{"compound": "O vacancy with 2 F atoms added near the interface between Si4O5N2 and Si(001)", "system": "0.6 Å into the Si from interface 2", "method": "r²SCAN", "remark": "one site in one model; a nearby site is lower; a lower state of another sort isn't counted; not checked against measurements", "binding energy (positive if bound) relative to 2 separate atoms of interstitial F 5.3 Å into the Si (Fermi level at the VBM of Si) [eV]": 2.71, "binding energy (positive if bound) relative to 2 separate atoms of interstitial F 5.3 Å into the Si (Fermi level at mid-gap of Si) [eV]": 3.47, "binding energy (positive if bound) relative to 2 separate atoms of interstitial F 5.3 Å into the Si (Fermi level at the CBM of Si) [eV]": 3.84}